First-principles data

DD-PBE0 + transition-state theory with r²SCAN prefactors run on H interstitial defect in amorphous Ga2O3, simulation cell of 180 atoms, sample ID 4 (remark: a learned potential made the glass; the activation energy is too high, to judge by measurements) finished: trap-limited defect diffusivity at 100 °C as log10(D in cm²/s), EF at the CBM, trapping in charge state -1 = -34.0, trap-limited defect diffusivity at 200 °C as log10(D in cm²/s), EF at the CBM, trapping in charge state -1 = -27.0, trap-limited defect diffusivity at 300 °C as log10(D in cm²/s), EF at the CBM, trapping in charge state -1 = -22.5
ωB97M-V//ωB97X-D3(BJ) run on gas-phase dissociative electron attachment e⁻ + BMe2(OPh) → BMe(OPh)⁻ + CH3 (remark: not checked against measurements) finished: thermochemical threshold at 0 K = 4.05 eV